Simulation summary

| Compound | Case | Functional | ⟨S^2⟩ at 2.6 Å separation |
|---|---|---|---|
| pair of neutral Lu atoms in vacuum | unrestricted formalism, lowest electronic state obtained | scalar-relativistic r2SCAN | 2.73 |